First-principles data

LaTi2TaO8 [I-4m2, tetragonal], (1 0 0) face, 7.1 Å film by DFT (PBE) → mean distance to the nearest neighbour 1.878 Å, distance between the film's outermost nuclei 6.170 Å, shortest distance between two atoms 1.722 Å
Sc2InN3, (001) thin film, about 10 Å thick ({110} on the underlying cubic axes), with Al for the outermost Sc by DFT (PBEsol) → mean distance to the nearest neighbour 2.064 Å, height between the outermost atoms 7.806 Å, distance from a replaced site to the nearest atom of the rest of the film 1.962 Å